| Crystal | Case | Method | Remark | Effective activation Gibbs energy at 25 °C (maximum rise above the lowest preceding minimum, reactants included) [kJ mol⁻¹] | log10 of the reaction rate per bond in 1/s from the Eyring equation at 25 °C with the preassociated etchant complex at 1 M |
|---|---|---|---|---|---|
| the aqueous cleavage of the Si-N bond of Si(NHSiH3)2F-NHSiH3 (a cluster model of silicon nitride) by HF2⁻ with NH4⁺ | 3 further explicit waters, etchant at 1 mol/L, its parts already together, associative path | ωB97M-V/C-PCM//B3LYP-D4 | this method missed its lab check; ωB97M-V's Si-N barriers are far below those from measured etch rates | 57.2 | 2.8 |